DFT results

formula  space group  system  theory  avg. NN distance r_NN [Å]  ⟨d⟩ from the Au site to its 4 NNs [Å]
NaAuSe  F-43m  on the lattice of NaAgSe  r²SCAN  2.814  2.814